First-principles data

Formula, Symmetry, Functional, Remark, Elastic Debye temperature [K]
La3SnP4, "Pm-3m, #221", PET-OMAD-S (machine-learned potential), -, 214.5
MgMnNi4Au2N2, "I4/mmm, #139", HSE12s, not the ground state; doubtful, 359.4